Compound & Space group & System & Functional & Surface energy per unit area [J/m2] \\
\hline
Zn5SSe2Te2 (010) & No. 8 & slab thickness = 6.1 Å & r2SCAN & 0.4 \\